Simulation summary

compound & case & functional & remark & core-level Ta 4f7/2 binding-energy shift (relative to the substrate's own line) [eV] & initial-state part of the Ta 4f7/2 shift (relative to the substrate's own line) [eV] & final-state (screening) part of the Ta 4f7/2 shift (relative to the substrate's own line) [eV] \\
\hline
distorted, bare (100) slab of cubic TaN & surface Ta atom (bonded to 5 N, and to Si of the adsorbate; 0.5 Å below the adsorbate-free surface's top heavy atom) beside intact adsorbed SiF4, 0.65 nm⁻² coverage & r²SCAN ΔSCF on r²SCAN+rVV10 geometries & its lab check passed, but had no case like this; the thin slab distorts; the surface is metastable, as it has a lower form; partly dissociated, with a bond stretched by over 18%; the slab is probably too thin, so it may be 0.4 eV off & -0.26 & -0.35 & 0.09 \\